Simulation summary

formula & space group & case & method & remark & result \\
\hline
Hf-site-substituted SrHfO$_3$ in the perovskite structure (2 Sn per 8 f.u.) & - & one quasi-random cell, stress-free, space group P21/m & r2SCAN+rVV10 & not checked against measurements & maximum atomic displacement of O relative to its ideal position 0.44 Å \\
S on N's site with added H near the interface of Al2O3 on GaN(0001) & - & 4.1 Å into the GaN from interface 1, the Ga face, (0001), of GaN against Al2O3 & HSE & one site in one model; this method missed its lab check & isotropic 69Ga hyperfine parameter at the most spin-polarized atom in charge state +1 1845.2 MHz \\
MgZnO$_2$, Pmc2₁ phase, with 12.5% of Zn replaced by Zr (2.6 × 10^21 cm^-3) & - & ordered alloy, periodic array of neutral dopants, at the undoped r2SCAN lattice, no spin-orbit coupling & HSE06 on r2SCAN geometries & not checked against measurements; the host is distorted throughout the cell & calculated E$_{LUMO}$ − E$_{HOMO}$ of the doped cell over the sampled k-points 2.568 eV \\
3C-silicon carbide & - & $\mathrm{Sc_{Si}}$, net spin 1 μB at charge 0 and 0 μB at charge -1 & HSE & such energies were too low in their lab check & photon energy of vertical emission on electron capture at charge 0, if radiative 1.18 eV; optical ionization energy (vertical) for electron detrapping from charge -1 2.08 eV; vertical optical emission energy, defect to valence band, charge -1 before capture 0.15 eV; Franck-Condon photoionization energy for hole release from charge 0 1.05 eV \\
Al3Sc & Pm-3m & L12 structure, in compression along [111], other stresses relaxed & r²SCAN & - & lowest normal-mode frequency of a small supercell at 12% compression strain (center-of-mass translations omitted, negative for an unstable mode) 3.39 THz \\
reaction consuming 5 MoOCl$_4$(g) and 13 SiH$_4$(g) and releasing 5 SiCl$_4$(g), 5 SiO(g) and 26 H$_2$(g) per Mo$_5$Si$_3$(s) formed & - & - & r2SCAN+rVV10//rev-vdW-DF2 & this method missed its lab check, putting depositions too far uphill & electronic reaction energy ΔE$_r$ -8.25 eV; ΔG$_{rxn}$ (200 °C, each gas at 1 bar) -18.66 eV; ΔG$_{rxn}$ (300 °C, each gas at 1 bar) -20.62 eV; ΔG$_{rxn}$ (400 °C, each gas at 1 bar) -22.64 eV \\
reaction Si3H8* → SiH3SiH2* + SiH3* on Si-terminated PtSi(011) (axes b < a < c) precovered with 3.8 CH3 per nm² & - & 1.58 nm² cell & harmonic transition-state theory on RPBE//rev-vdW-DF2 & - & log10 of the site-normalized backward rate constant in s⁻¹ at unit coverages, 300 °C -6.2; common logarithm of the reaction probability per surface collision from the gas phase at 300 °C, layer blocking not included -15.9 \\
alpha-cristobalite SiO$_2$ (101) surface carrying 4.9 × 10¹⁴ single silanols/cm² & - & band of the rock of CH3 bonded to C (the 4th highest in wavenumber of 5 such; one mode per cell) at the reacting site after the step O-SiMe3* + [AlMe2(OiPr)]2 → O-Al2Me3(OiPr)2* + SiMe4 (earlier: SiMe3(NMe2) binds at O-H and loses NMe2 as HNMe2), 1.6 nm² cell & r2SCAN+rVV10 & such values missed their lab check in r2SCAN+rVV10; the product may have lower forms & band position (harmonic approximation) 516 cm-1; harmonic frequency ω of the deuterated analog (D for H) 446 cm-1 \\
prereaction complex for gas-phase formation of Nb(NH$_2$)$_2$F$_3$ and HF from Nb(NH$_2$)F$_4$ and NH$_3$ by protonolysis & - & singlet & ωB97X-D3(BJ) & - & Nb–F separation for the bond that undergoes scission in the reaction 1.89 Å; Nb-F Mayer bond order (bond broken by the reaction) 0.88; H–N separation for the bond that undergoes scission in the reaction 1.02 Å; H-N Mayer bond order (bond broken by the reaction) 0.97; d(Nb–N) for the bond formed by the reaction 2.38 Å; Mayer bond order of the new Nb–N bond made by the reaction 0.37 \\
hafnia & - & Hf PKA, monoclinic baddeleyite structure, axes a < b < c, β = 99°, bonded to 7 O, 192-atom cell at 0 K, kicked along [-0.66 0.46 -1], 10° from pointing at a bonded neighbour, on a line that passes 0.4 Å from the O atom 2.2 Å ahead, one trajectory after a recoil of 61.6 eV & PBEsol on r2SCAN geometries & not checked against measurements & total formation energy of the relaxed residual defects 12.09 eV \\
hexagonal boron nitride & - & nearest-neighbor $\mathrm{Be_{B}}$–$\mathrm{Be_{B}}$ pair, at the measured lattice, charge -1, spin 1/2, about C2 symmetry, nucleus: B with 3 N at 1.41 to 1.44 Å, 1.41 Å from the atom with the most spin & HSE & in a test radical the isotropic part was over 25% off the all-electron value & smallest-magnitude principal value of the ¹¹B hyperfine tensor -17.2 MHz; ¹¹B principal hyperfine component A$_2$ (intermediate in magnitude) -26.9 MHz; ¹¹B hyperfine tensor eigenvalue of largest magnitude -27.8 MHz; core contribution to A$_{iso}$(¹¹B) 1.69 MHz \\
amorphous Ga-Zn oxide (Ga:Zn = 1:5) & - & 16 non-hydroxyl O atoms (those within 4 Å of the defect) at an O vacancy holding two H (charge +2; as one H on metal and a hydroxyl; the missing O was bonded to 1 Ga and 3 Zn; nearest metals Ga at 1.8 Å, Zn at 1.9 Å, Zn at 2.5 Å, Ga at 3.2 Å and Zn at 3.2 Å) & r²SCAN & not checked against measurements; a learned potential made the glass; without the cell's charged background, about 0.2 eV higher per unit of positive charge & mean initial-state O 1s core-level shift (CLS) in binding energy vs. the same atoms without the defect 0.12 eV \\
amorphous In-Ga oxide (In:Ga = 2:1) & - & O atom (of a hydroxyl; neighbours Ga at 1.92 Å (which has 4 O), Ga at 2.17 Å (5 O), In at 2.37 Å (6 O); H at 0.994 Å; 0.99 Å from the defect) at interstitial H (charge +1; as a hydroxyl; nearest metals Ga at 2.2 Å, Ga at 2.5 Å, In at 2.7 Å, In at 2.8 Å and Ga at 2.8 Å) & r2SCAN with a full core hole & such values missed their lab check; a learned potential made the glass & chemical shift of the O K absorption edge onset vs. the same atom with the defect absent 1.71 eV; O K-edge absorption centroid shift relative to the same atom without the defect 0.74 eV \\
In$_2$O$_3$ in the amorphous state & - & O atom (neighbours In at 2.05 Å (which has 6 O), In at 2.14 Å (6 O), In at 2.24 Å (7 O), In at 2.57 Å (6 O)), defect-free, quenched sample 6, 1 eV broadening, energy scale calibrated to ZnO's measured peak & LAK with a full core hole on r2SCAN geometries & such values missed their lab check; a learned potential made the glass & onset energy of the oxygen K-edge NEXAFS spectrum at the 0.25 Mb level 531.51 eV; O K-edge XAS centroid (528–548 eV) 538.11 eV; energy of the 1st of 2 peaks in the oxygen K-edge X-ray absorption spectrum 533.4 eV; absorption peak position E$_{peak}$ at the O K edge (peak 2 of 2) 537.8 eV \\
Mg3CdTe4 & P-43m & Sn on Te's site, an ordered alloy, in the growth that favours it most, with chemical potentials relative to the elements of 0 eV for Sn and -1.03 eV for Te & r2SCAN+rVV10 with HSE06 band edges & not checked against measurements & midgap formation energy 2.60 eV \\
gas-phase dissociative ionization e⁻ + ZrCl3(hfac) → ZrCl2(hfac) + Cl⁺ + 2 e⁻ & - & hfac: hexafluoroacetylacetonato & PBE0-D3(BJ)//ωB97X-D3(BJ) & not checked against measurements & thermodynamic energy threshold E$_{thr}$ at 0 K 16.52 eV \\